Calculated properties

[PET-OMAD-S (machine-learned potential)] rhombohedral ordered Hf0.5Zr0.5C (R-3m), +2.4% biaxial strain parallel to (11-20): volume = 12.9 Å³ per atom